Calculated properties

| Formula | Space group | Case | Method | Remark | Result |
|---|---|---|---|---|---|
| monoclinic In2GaAl3N6 | Cm | [100], [010] shear strain component = +1.5% | DFT-PBEsol | doubtful | hole eff. mass (directional harmonic avg.) 1.125 m_0 |
| K3Cu3As2 | R-3m | -3% biaxial strain in the (0001) plane | DFT (LDA) | - | hole eff. mass (directional harmonic avg.) 0.444 m_0; strain energy E_s 8.021 meV per atom; average in-plane normal stress (+ tensile, − compressive) -2.040 GPa |
| rhombohedral ordered ZnTe0.25Se0.75 | R3m | - | optB88-vdW | - | hole eff. mass (directional harmonic avg.) 0.229 m_0; shear modulus (VRH average) 21.59 GPa; polycrystalline Young's modulus (Hill) 57.89 GPa; stiffness matrix element C11 98.19 GPa; stiffness matrix element C12 46.74 GPa |
| monoclinic YScAlN3 | C2/m | - | DFT-PBE | - | hole eff. mass (directional harmonic avg.) 0.409 m_0 |
| InAlO3 | R3m | -3% biaxial strain in the (11-20) plane | WC | doubtful | hole eff. mass (directional harmonic avg.) 1.573 m_0 |
| Li2Nb4O11 | C2/m | at 6 GPa | PBE+D3(BJ) | doubtful | hole eff. mass (directional harmonic avg.) 1.955 m_0 |
| cubic RbCaHfNbO6 | F-43m | fixed KCaHfNbO6 cell | DFT (LDA) | doubtful | hole eff. mass (directional harmonic avg.) 1.305 m_0 |
| tetragonal SnF4 | I4/mmm | - | DFT (LDA) | - | hole eff. mass (directional harmonic avg.) 2.824 m_0 |
| monoclinic ordered Zr0.5Ti0.5O2 | P2/c | (010)-plane biaxial strain: +2%, cell clamped out of plane | DFT-r2SCAN | doubtful | hole eff. mass (directional harmonic avg.) 1.848 m_0 |
| trigonal Ga3PAs2 | P3m1 | - | DFT-PBEsol | - | hole eff. mass (directional harmonic avg.) 0.115 m_0; shear modulus (VRH average) 46.32 GPa; polycrystalline Young's modulus (Hill) 115.0 GPa; stiffness matrix element C11 143.5 GPa; stiffness matrix element C12 43.18 GPa |
| β-Si3N4 | P63/m | -0.5% biaxial strain in the (10-10) plane | GFN1-xTB (tight binding) | - | hole eff. mass (directional harmonic avg.) 1.683 m_0; strain energy E_s 0.616 meV per atom; average in-plane normal stress (+ tensile, − compressive) -1.750 GPa |
| BaAl2TiO6 | P4/mmm | - | DFT-PBEsol | - | hole eff. mass (directional harmonic avg.) 1.686 m_0 |
| trigonal ordered W0.5Mo0.5S0.75Se1.25 | P3m1 | biaxial ε_∥ = -2%, (0001) plane | GFN1-xTB (tight binding) | - | hole eff. mass (directional harmonic avg.) 1.202 m_0; strain energy E_s 9.031 meV per atom; average in-plane normal stress (+ tensile, − compressive) -4.044 GPa |
| rhombohedral ordered Mg0.5Cd0.5SnO3 | R3 | biaxial ε_∥ = -1%, (0001) plane | DFT-PBE | - | hole eff. mass (directional harmonic avg.) 2.120 m_0 |
| orthorhombic GeSi2O6 | C222 | +1% axial strain in the [010] direction | DFT-PBEsol | doubtful | hole eff. mass (directional harmonic avg.) 3.158 m_0 |
| orthorhombic ordered Mo0.75W0.25S2 | Pmm2 | - | DFT-PBE | - | hole eff. mass (directional harmonic avg.) 0.700 m_0 |